DFT results

The (11-20) surface of Sc2NS (P63/mmc) (6.6 Å film) was studied in r²SCAN+D3(BJ), where its density of states within about 0.2 eV of the Fermi level equals 0.522 states/eV per atom. A Ga_Ni center in L12 PtNi₃ (Pm-3m, no. 221) (1-in-24 replacement) was studied in PET-OMat-S (machine-learned potential), where its substitution energy equals -1.05 eV. Within PBEsol, Cu₂Sn₂As₃Sb (C2, no. 5) is found to have a density of states within about 0.4 eV of the Fermi level of 0.421 states/eV per atom. InSnGaTe₃ (Fmm2, no. 42) was studied in r²SCAN+SOC, where its volume equals 29.5 Å³/atom.